LaAuSiH in No. 164; phonons alone in r2SCAN, at 300 K; electron λ_mfp (300 K, r2SCAN): 7.4 nm
Li2AlSi2 in No. 141; r2SCAN; density: 2.01 g cm⁻³; E_hull (compound itself excluded from the hull): 250 meV/atom; energy of cohesion: 3.20 eV/atom; DOS at the Fermi level: 0.38 per eV per atom
CsCuS2 in No. 63; r2SCANh; magnetization M: 0.00 μ_B/atom
Rb3Ta2NCl10 in No. 139; r2SCAN+rVV10; maximum Brillouin figure of merit n⁷p²/(ρv): 422.9 10⁻⁹ m² s/kg; pressure coefficient of the mean refractive index: 38.60 10⁻³ per GPa; highest photoelastic stress coefficient: 27.7 per TPa; largest longitudinal-mode acousto-optic figure of merit: 57.32 10⁻¹⁵ s³/kg
yttrium oxide iodide in No. 129; r2SCAN; atomic volume: 24.6 Å^3/atom
SrCuP in No. 194; r2SCAN+rVV10; magnetization M: 0.00 μ_B/atom
cadmium tin diarsenide in No. 166; r2SCAN+rVV10; density: 7.04 g cm⁻³; E_hull (compound itself excluded from the hull): 133 meV/atom; energy of cohesion: 2.78 eV/atom; DOS at the Fermi level: 0.54 per eV per atom; vs experiment: CdSnAs2 (chalcopyrite, I-42d): density 5.72 g/cm³
Ag2TaNbO6 in No. 146; r2SCAN; E_f: -2.15 eV/atom
ThVB4 in Cmmm; r2SCAN; maximum local magnetic moment: 0.99 μB; μ_0M_s: 0.00 T; abs(P(EF)): 0.0 %; energy gain of the FM state over the most stable alternative spin configuration: -57.8 meV per magnetic atom
nitrogen(IV) oxide in No. 186; r2SCAN+D4; magnetization M: 0.00 μ_B/atom
AgLuS2 in No. 166; an optimally tuned hybrid (PBE-based); tuned short-range Fock exchange fraction α: 26.7 %; ⟨r²⟩ − ⟨r⟩² of the Wannier function used for tuning: 2.35 Å²
Sr4SbBr5 in No. 71; r2SCAN+rVV10; atomic volume: 35.7 Å^3/atom
Rb3Nb(O2)4 in I-42m; DD-r2SCANH with spin-orbit coupling; excess of the smallest direct bandgap over the fundamental bandgap at the DD-r2SCANH level: 0.17 eV
KNaTe in No. 186; r2SCAN; static dielectric constant: 10.4
magnesium thioaluminate in No. 82; r2SCAN; isochoric thermal pressure coefficient γV at 300 K from r²SCAN: 0.81 MPa/K; thermoelastic relaxation strength at 300 K (r2SCAN): 2.88 parts per thousand
Pt2CuIn in No. 139; PBEsol; electrical resistivity due to phonon scattering at 300 K along the least resistive direction: 2.62 uOhm cm; ratio of the largest to the smallest principal resistivity: 1.70; phonon-limited electrical resistivity at 77 K from the Ziman formula: 0.71 uOhm cm; temperature coefficient of the phonon-limited resistivity at 300 K: 0.35 % per K; Drude scattering time τ at 300 K: 28.0 fs; plasma frequency (PBEsol): 6.95 eV